Simulation summary

* SnWS2TeSe (P3m1, trigonal), Te_Sn^0 center, 24-atom supercell, referenced to the pure elements: vdW-DF-cx (remark: doubtful: it includes the strain energy of another functional's geometry) energy of formation 1.0 eV